{"formula": "TaYGe (100) surface", "sg": "P4/nmm", "case": "t_film = 10.0 Å", "xc": "r2SCAN+SOC", "surface formation energy [J m-2]": 1.90}
{"formula": "CdCaBaAs2 (100) surface", "sg": "Cmc2_1", "case": "t_film = 6.6 Å", "xc": "r2SCAN+rVV10", "surface formation energy [J m-2]": 1.02}
{"formula": "BeMgSe2 (11-20) surface", "sg": "P3m1", "case": "t_film = 9.7 Å", "xc": "PBEsol+D3(BJ)", "remark": "doubtful: it includes the strain energy of another functional's geometry", "surface formation energy [J m-2]": 0.67}
{"formula": "MoAl2O6 (100) surface", "sg": "P4_2/mnm", "case": "t_film = 4.5 Å", "xc": "MS1", "remark": "doubtful: it includes the strain energy of another functional's geometry", "surface formation energy [J m-2]": 0.98}
{"formula": "Ga5RhZr3 (10-10) surface", "sg": "P-62m", "case": "t_film = 17.2 Å", "xc": "PET-OMat-S (machine-learned potential)", "surface formation energy [J m-2]": 1.39}
{"formula": "GaZn2Ir3 (010) surface", "sg": "Cmmm", "case": "t_film = 12.7 Å", "xc": "r2SCAN", "surface formation energy [J m-2]": 2.08}
{"formula": "Pd3Pt4Sb (100) surface", "sg": "I4/mmm", "case": "t_film = 9.9 Å", "xc": "HSE06", "remark": "doubtful: it includes the strain energy of another functional's geometry", "surface formation energy [J m-2]": 1.56}
{"formula": "CoRhSrAs2 (100) surface", "sg": "I-4m2", "case": "t_film = 5.9 Å", "xc": "HSE06", "remark": "doubtful: it includes the strain energy of another functional's geometry", "surface formation energy [J m-2]": 1.09}
{"formula": "AgSO4 (100) surface", "sg": "I-4", "case": "t_film = 5.9 Å", "xc": "LDA", "surface formation energy [J m-2]": 0.31}
{"formula": "BaAu2GaAl", "sg": "P4/nmm", "case": "(100) surface, 6.9 Å film", "xc": "MACE-MPA-0 (machine-learned potential)", "surface formation energy [J m-2]": 0.62}
{"formula": "HgSb2 (110) surface", "sg": "I4_1/amd", "case": "t_film = 6.2 Å", "xc": "PBEsol", "surface formation energy [J m-2]": 0.62}
{"formula": "MoNb2Ti (110) surface", "sg": "Fm-3m", "case": "t_film = 9.1 Å", "xc": "r2SCAN", "surface formation energy [J m-2]": 2.25}
{"formula": "CaSr3Ba3 (0001) surface", "sg": "P6_3/m", "case": "t_film = 3.4 Å", "xc": "vdW-DF-cx", "remark": "doubtful: it includes the strain energy of another functional's geometry", "surface formation energy [J m-2]": 0.55}
{"formula": "AgMgCl3 (11-20) surface", "sg": "R-3", "case": "t_film = 13.0 Å", "xc": "HSEsol", "remark": "doubtful: it includes the strain energy of another functional's geometry", "surface formation energy [J m-2]": 0.24}
{"formula": "Zr3PdZn2", "sg": "P4/mmm", "case": "(101) surface, 12.5 Å film", "xc": "HISS", "remark": "doubtful: it includes the strain energy of another functional's geometry", "surface formation energy [J m-2]": 1.83}
{"formula": "Sn2Ag3Ni3 (11-20) surface", "sg": "R-3m", "case": "t_film = 10.9 Å", "xc": "HSE06", "remark": "doubtful: it includes the strain energy of another functional's geometry", "surface formation energy [J m-2]": 1.02}
{"formula": "Y3Sb2S", "sg": "P-3m1", "case": "(10-10) surface, 14.4 Å film", "xc": "PET-OMat-S (machine-learned potential)", "surface formation energy [J m-2]": 1.11}
{"formula": "Sc5Co4Cu", "sg": "P4/mmm", "case": "(101) surface, 12.0 Å film", "xc": "r2SCAN+rVV10", "surface formation energy [J m-2]": 2.46}
{"formula": "KMnSb", "sg": "P4/nmm", "case": "(100) surface, 11.4 Å film", "xc": "PBEsol", "remark": "not the ground state", "surface formation energy [J m-2]": 0.48}
{"formula": "HgMnK2Cl6 (110) surface", "sg": "P-1", "case": "t_film = 14.4 Å", "xc": "GAM", "remark": "not the ground state; doubtful: it includes the strain energy of another functional's geometry", "surface formation energy [J m-2]": -0.01}
{"formula": "BaGaGeH", "sg": "P3m1", "case": "(11-20) surface, 8.6 Å film", "xc": "HSE06", "surface formation energy [J m-2]": 0.71}
{"formula": "Hf5CN4 (110) surface", "sg": "C2/m", "case": "t_film = 12.1 Å", "xc": "HSE06", "remark": "doubtful: it includes the strain energy of another functional's geometry", "surface formation energy [J m-2]": 2.76}
{"formula": "Co4Mn (100) surface", "sg": "I4/m", "case": "t_film = 8.2 Å", "xc": "MEAM (force field)", "surface formation energy [J m-2]": 1.99}
{"formula": "MoV2Si (110) surface", "sg": "Ama2", "case": "t_film = 5.8 Å", "xc": "r2SCAN+D3(BJ)", "remark": "doubtful: it includes the strain energy of another functional's geometry", "surface formation energy [J m-2]": 3.38}